Simulation summary

Q: What does HSE06 give for InNiSr [No. 62] (remark: doubtful: it includes the strain energy of another functional's geometry)?
A: The E_form is -0.25 eV/atom.

Q: What does LDA give for PbB2F8 [No. 164] (remark: doubtful: it includes the strain energy of another functional's geometry)?
A: The E_form is -2.92 eV/atom.

Q: What does PBEsol give for Zn2SnMgO4 [No. 10]?
A: The E_form is -1.44 eV/atom.

Task: estimate the r²SCAN+D3(BJ) result for HfSnBr6 [No. 12].
Answer: E_form -1.49 eV/atom

Q: What does MACE-MPA-0 (machine-learned potential) give for a free-standing 2D crystal of HfSn2S6?
A: The E_form is -0.75 eV/atom.

Task: estimate the r²SCAN result for AgScSe2 [No. 156].
Answer: E_form -1.27 eV/atom

Q: What does r²SCAN give for Ni3Te4 [No. 166]?
A: The E_form is -0.12 eV/atom.

Q: What does optB88-vdW give for Ni4Mn2SiGe [No. 123] (remark: doubtful: it includes the strain energy of another functional's geometry)?
A: The E_form is -0.23 eV/atom.

Q: What does PBEsol give for AlAgMg2Te4 [No. 121]?
A: The E_form is -0.55 eV/atom.

Task: estimate the HSE06 result for Cu3AsSeS3 [No. 40] (remark: doubtful: it includes the strain energy of another functional's geometry).
Answer: E_form -0.26 eV/atom

Task: estimate the HSE06 result for NiMoNb2 [No. 225] (remark: doubtful: a missing or small moment may come from starting with too little spin, or none).
Answer: E_form 0.01 eV/atom

Task: estimate the vdW-DF2 result for Pb2Co [No. 70] (remark: doubtful: it includes the strain energy of another functional's geometry).
Answer: E_form 0.53 eV/atom

Q: What does HSE06 give for AlAg5 [No. 65]?
A: The E_form is -0.03 eV/atom.

Q: What does optB88-vdW give for Ta2GaSe2 [R-3m] (remark: doubtful: it includes the strain energy of another functional's geometry)?
A: The E_form is -0.36 eV/atom.

Q: What does optB88-vdW give for InZr2Te4 [No. 10] (remark: doubtful: it includes the strain energy of another functional's geometry)?
A: The E_form is -0.77 eV/atom.

Q: What does r²SCAN give for SnGe4C [No. 156]?
A: The E_form is 0.54 eV/atom.